According to r²SCAN, intergranular diffusion of Au along the Σ5 (310)[001] symmetrical tilt boundary in fcc Rh (remark: this method missed its lab check; may depend on the cell's width) has a migration barrier of the Au interstitial or interstitialcy (along [001]) of 0.93 eV and a migration barrier of the Au interstitial or interstitialcy (along [1-30]) of 1.07 eV.